Task: estimate the r2SCAN with semicore states result for an O atom (bonded to 1 In and 3 Ga at 1.92 to 2.17 Å) in amorphous indium gallium oxide with an atomic In:Ga ratio of 1:5 (pristine, quenched model 7) (remark: such values missed their lab check; a learned potential made the glass).
Answer: ¹⁷O QCC (C_Q) 3.24 MHz